Calculated properties

Crystal & Symmetry & Functional & HSE06 direct–fundamental gap difference including SOC [eV] & HSE06 band gap reduction due to spin-orbit coupling [eV] \\
\hline
La₅AgS₈ & I4̄, tetragonal & HSE06 with spin-orbit coupling & 0.31 & 0.01 \\
Cu₃AsO₄ & I4̄2m, tetragonal & HSE06 with spin-orbit coupling & 0.09 & 0.04 \\